Formula  Space group  Case  Functional  Result
ordered Ga$_{0.5}$Al$_{1.5}$O$_{3}$  Imm2  -  HSE06 (on a learned potential's structures, which DFT didn't relax again where its forces were small, with any size correction from that potential's own relaxations, and in HSE06's lattice)  lowest barrier to long-range interstitial Cu migration with the HSE06 hybrid functional 3.62 eV
rock-salt AlN  -  hydrogen at an interstitial site  r²SCAN  E$_{bind}$ (single H interstitial) -5.11 eV; volume change on inserting one H atom 4.1 Å^3; change in the cell's net magnetic moment due to a single hydrogen interstitial 1 μB
TiGeO$_{4}$  P2/c  -  r²SCAN, Reuss's bound at 300 K  B$_{R}$ (300 K, r2SCAN) 238.7 GPa
Sc2CO  I41/amd  -  r²SCAN  D$_{calc}$ 4.12 g/cm^3; E$_{coh}$ 6.77 eV atom⁻¹; DOS(E$_{F}$) 0.031 per eV per atom